Calculated properties

gaseous Co(CO), name: carbonylcobalt by binary-encounter-Bethe (BEB) theory on G0W0 levels//ωB97X-D3(BJ) (remark: not checked against measurements; spin-contaminated) => peak total electron-impact ionisation cross-section 8.08 Å², peak position of the electron-impact ionization cross section 98 eV
zinc-blende ZnS(110), with one H2S for each top Zn, a third of them split into SH and H, O atom (in HO2; bonded to O, and to S of the surface) of reacted O3 (split into HO2 (with H from the slab, on S) and HOS (with SH from the slab, on Zn)), coverage 0.82 per nm² by r2SCAN ΔSCF on r2SCAN+rVV10 geometries (remark: not checked against measurements; the surface is metastable, as it has a lower form; other products may be lower) => initial-state contribution to the O 1s core-level shift relative to O bonded to O in gas-phase O3 0.20 eV
amorphous SiO2 surface model (OH coverage = 4.1 nm⁻²), band of the Hf-N stretch of N bonded to two C and Hf (one mode per cell) at the reacting site after the step (O)2Hf(NEtMe)2* + H2O → (O)2Hf(NEtMe)(OH)* + HNEtMe (earlier: Hf(NEtMe)4 binds at O-H and loses NEtMe as HNEtMe, then the grafted group loses NEtMe as HNEtMe to another O-H), 1.5 nm² per periodic cell by r2SCAN+rVV10 (remark: such values missed their lab check in r2SCAN+rVV10; one small patch, and a learned potential made the glass; the product may have lower forms; less sure, as it couples to atoms that were held) => harm. freq. 583 cm-1, harmonic frequency ω of the deuterated analog (D for H) 508 cm-1
MgF2 (110) surface, ligand transfer F* + SiCl(CH3)3 → Cl* + SiF(CH3)3, which hands Cl to a top Mg atom (originally bonded to 5 F), 1.58 nm² slab cell by ωB97M-V//r2SCAN+rVV10 (remark: r2SCAN+rVV10 missed its lab check on barriers) => intrinsic barrier from the adsorbed state 0.94 eV, ΔE_TS (relative to the separated reactants) -0.08 eV, backward barrier from the adsorbed product state 0.63 eV
non-crystalline InGaZnO4, Zn atom (bonded to 3 O; to 4 O without the defect; 1.82 Å from the defect) at an O vacancy holding one H (charge -1; as H on metal; the missing O was bonded to 1 Ga and 3 Zn; nearest metals Zn at 1.6 Å, Zn at 1.8 Å, Ga at 1.9 Å, Zn at 2.0 Å and In at 3.4 Å) by HSE06 on r2SCAN geometries (remark: such values missed their lab check; a learned potential made the glass; metals trap two of the electrons, and in HSE06 such forms are almost never as stable as charge +1) => ⁶⁷Zn quadrupolar coupling constant C_Q -16.7 MHz
amorphous Si40O70 cell representing SiOₓ at x = 1.75, reaction Si-Si + HBr → Si-Br + H-Si of one molecule with one Si-Si bond, at one 2.37 Å bond selected for low transition-state energy, attacked Si coordinated by 3 O and 1 Si, leaving Si by 3 O and 1 Si, its other bonds at 107°, 110° and 112° to the breaking bond by transition-state theory on r2SCAN+rVV10 (remark: not checked against measurements; the glass is a bond-switching model; other bonds change too; no tunnelling or back reaction) => lg A at 25 °C (prefactor A in s⁻¹, incl. ZPVE contribution) 12.9, log10 of the reaction rate constant k in s⁻¹ at 400 °C, starting from the molecular precursor state beside the bond 4.6, log10 of the reaction rate per bond in s⁻¹ at 400 °C, in equilibrium with the gas at 1 bar -1.7, lg A at 400 °C (prefactor A in s⁻¹, incl. ZPVE contribution) 12.7, log10 of the reaction rate constant k in s⁻¹ at 900 °C, starting from the molecular precursor state beside the bond 8.0, log10 of the reaction rate per bond in s⁻¹ at 900 °C, in equilibrium with the gas at 1 bar 1.4
Al(iPr-amd)(C2H5) adsorbed on the aluminum-terminated Ni2Al3(10-11) slab, iPr-amd: N,N'-diisopropylacetamidinate by optB88-vdW//rev-vdW-DF2 (remark: the same calculation in rev-vdW-DF2 missed its lab check) => formation energy taking Al(s), CH4(g), NH3(g) and H2(g) as the reference states 4.55 eV
antipolar Pbca phase of HfO2 with Gd substituted on 6.25% of the cation sites and 1.56% of the O sites vacant for charge compensation, ε_xx = ε_yy = -3% referred to the polar phase's (111) plane, this phase's own lowest-energy orientation, one SQS realization, Hf30Gd2O63 by DFT (r2SCAN) (remark: not checked against measurements; 4f levels left out) => calculated E_g (counting any defect levels) 4.52 eV